First-principles data

DFT (r2SCAN) run on In4GaAsSb4 (Imm2), at a pressure of 1.5 GPa finished: lowest optical-branch frequency at the BZ center (negative for an imaginary mode) = 33.63 cm-1
SevenNet-0 (machine-learned potential) run on C49-titanium disilicide, +1% (100) biaxial strain finished: lowest optical-branch frequency at the BZ center (negative for an imaginary mode) = 105.4 cm-1
DFT (r2SCAN) run on Ga3Al2P5 (R3m) finished: lowest optical-branch frequency at the BZ center (negative for an imaginary mode) = 60.11 cm-1, lattice thermal conductivity (κ_xx + κ_yy + κ_zz)/3 at 300 K = 48.59 W/m·K, phonon thermal conductivity perpendicular to the c-axis at 300 K = 56.24 W/m·K, mean κ_lat of the monoisotopic crystal at T = 300 K = 49.98 W/m·K
HSE06+D3(BJ) run on ReSeTe (Pm) finished: lowest optical-branch frequency at the BZ center (negative for an imaginary mode) = 105.7 cm-1
DFT-PBEsol run on LuGeBi (Cmcm) finished: lowest optical-branch frequency at the BZ center (negative for an imaginary mode) = 50.71 cm-1
PET-OMAD-S (machine-learned potential) run on GeSi3C3Sn (Pm) finished: lowest optical-branch frequency at the BZ center (negative for an imaginary mode) = 98.12 cm-1
DFT (r2SCAN) run on LiYS2 (I41/amd) finished: lowest optical-branch frequency at the BZ center (negative for an imaginary mode) = 108.3 cm-1
hybrid DFT (HSE06) run on PdAgO2 (Pmmm), -2% biaxial strain in the (001) plane finished: lowest optical-branch frequency at the BZ center (negative for an imaginary mode) = 120.0 cm-1
PET-MAD-S 1.6 (machine-learned potential) run on In3PAsSb (P3m1) finished: lowest optical-branch frequency at the BZ center (negative for an imaginary mode) = 26.29 cm-1
DFT (r2SCAN) run on HgO2 (Pa-3) finished: lowest optical-branch frequency at the BZ center (negative for an imaginary mode) = 39.97 cm-1
hybrid DFT (HSE06) run on GaAlAsSb (Pmc21) finished: lowest optical-branch frequency at the BZ center (negative for an imaginary mode) = 53.96 cm-1
PET-OMat-S (machine-learned potential) run on La2Rh3Ge (R-3m), -1.5% (0001) biaxial strain finished: lowest optical-branch frequency at the BZ center (negative for an imaginary mode) = 74.41 cm-1
DFT-PBEsol run on CsK2InCl4 (P2/m) finished: lowest optical-branch frequency at the BZ center (negative for an imaginary mode) = 15.89 cm-1, ⟨ε_∞⟩ = 2.949, orientationally averaged refractive index in the long-wavelength limit = 1.717
PET-OMAD-S (machine-learned potential) run on Pb3S2Se (Cmcm) finished: lowest optical-branch frequency at the BZ center (negative for an imaginary mode) = 26.97 cm-1
PBEsol+D3(BJ) run on orthorhombic silicon disulfide (Ibam) (remark: doubtful: it relaxed to a cell whose proportions differ from the given one's by over 8%) finished: lowest optical-branch frequency at the BZ center (negative for an imaginary mode) = 89.57 cm-1
MACE-MPA-0 (machine-learned potential) run on PdAuAgIn2 (P3m1) finished: lowest optical-branch frequency at the BZ center (negative for an imaginary mode) = 47.87 cm-1
DFT-PBEsol run on Sr3PBr3 (Pm-3m) finished: lowest optical-branch frequency at the BZ center (negative for an imaginary mode) = 27.53 cm-1, ⟨ε_∞⟩ = 4.904, orientationally averaged refractive index in the long-wavelength limit = 2.214, birefringence Δn (n_e − n_o) = 0.000
DFT (r2SCAN) run on Sr2Mn2OTe2F2 (I4/mmm), -1.5% uniaxial strain along [110], other dimensions held finished: lowest optical-branch frequency at the BZ center (negative for an imaginary mode) = 71.53 cm-1
PET-MAD-S 1.6 (machine-learned potential) run on Y3Sc3PtSi2 (P-62m) finished: lowest optical-branch frequency at the BZ center (negative for an imaginary mode) = 70.45 cm-1
hybrid DFT (HSE06) run on CaVZnF6 (P312), +3.6% (0001) biaxial strain finished: lowest optical-branch frequency at the BZ center (negative for an imaginary mode) = 119.1 cm-1
hybrid DFT (HSE06) run on Cu2MgSiSe2Te2 (Fmm2) finished: lowest optical-branch frequency at the BZ center (negative for an imaginary mode) = 52.97 cm-1
PET-OMAD-S (machine-learned potential) run on GeSSe (I212121) finished: lowest optical-branch frequency at the BZ center (negative for an imaginary mode) = 47.66 cm-1
PET-OMAD-S (machine-learned potential) run on ScIrZn2 (I4/mmm) finished: lowest optical-branch frequency at the BZ center (negative for an imaginary mode) = 136.7 cm-1
DFT-PBEsol run on MnAuF6 (R-3) finished: lowest optical-branch frequency at the BZ center (negative for an imaginary mode) = -37.57 cm-1